First-principles data

BaZnO2 (P3121, No. 152) by PET-OMat-S+D3(BJ) (machine-learned potential) -> isotropic shear modulus μ (Hill approximation) 29.31 GPa, E_VRH 79.09 GPa, elastic constant C11 124.9 GPa, elastic constant C12 76.26 GPa, elastic constant C13 65.93 GPa, elastic constant C33 121.7 GPa
Ba2Ca2SbBiS (I4mm, No. 107) by DFT-PBEsol -> isotropic shear modulus μ (Hill approximation) 23.88 GPa, E_VRH 58.88 GPa, elastic constant C11 88.29 GPa, elastic constant C12 13.73 GPa, elastic constant C13 11.97 GPa, elastic constant C33 79.36 GPa
ZrPdSn (Pnma, No. 62) by MACE-MPA-0 (machine-learned potential) (remark: doubtful: it relaxed to a cell whose proportions differ from the given one's by over 8%) -> isotropic shear modulus μ (Hill approximation) 58.27 GPa, E_VRH 152.6 GPa, Poisson's ratio (Hill) 0.309, longitudinal wave speed cL in a polycrystal 4.809 km s⁻¹, polycrystalline transverse sound velocity 2.528 km s⁻¹, elastic Debye temperature θD 314.3 K
Co3Ni8 (C2/m, No. 12) by EAM (force field) -> isotropic shear modulus μ (Hill approximation) 91.13 GPa, E_VRH 235.8 GPa, Poisson's ratio (Hill) 0.293, longitudinal wave speed cL in a polycrystal 6.083 km s⁻¹, polycrystalline transverse sound velocity 3.288 km s⁻¹, elastic Debye temperature θD 483.0 K
In6AlGa3P10 (C2, No. 5) by SevenNet-0 (machine-learned potential) -> isotropic shear modulus μ (Hill approximation) 28.24 GPa, E_VRH 73.64 GPa, Γ-point frequency of the computational cell's topmost phonon branch 361.1 cm^-1, mixing energy relative to In3Ga2P5 and In3Al2P5 in the I-4m2 structure -0.936 meV atom⁻¹, Poisson's ratio (Hill) 0.304, calculated Vickers hardness (empirical relation) 4.264 GPa
MgZn2NiO4 (Cmmm, No. 65) by rigid-ion Morse (force field) -> isotropic shear modulus μ (Hill approximation) 110.6 GPa, E_VRH 276.7 GPa, Γ-point frequency of the computational cell's topmost phonon branch 725.2 cm^-1, mixing energy relative to Mg3NiO4 and Zn3NiO4 in the Cmmm structure 1.431 meV atom⁻¹, Poisson's ratio (Hill) 0.251, longitudinal wave speed cL in a polycrystal 7.285 km s⁻¹
KTlInTiCl6 (R3, No. 146) by MACE-MPA-0 (machine-learned potential) -> isotropic shear modulus μ (Hill approximation) 5.26 GPa, E_VRH 14.39 GPa, Γ-point frequency of the computational cell's topmost phonon branch 248.7 cm^-1, mixing energy relative to Tl2InTiCl6 and K2InTiCl6 in the R-3 structure 0.999 meV atom⁻¹, Poisson's ratio (Hill) 0.368, longitudinal wave speed cL in a polycrystal 2.755 km s⁻¹
BaSiF6 (Fm-3m, No. 225) by PET-MAD-S 1.6 (machine-learned potential) -> isotropic shear modulus μ (Hill approximation) 11.68 GPa, E_VRH 32.62 GPa, elastic constant C11 118.4 GPa, elastic constant C12 20.01 GPa, elastic constant C44 1.65 GPa, Poisson's ratio (Hill) 0.397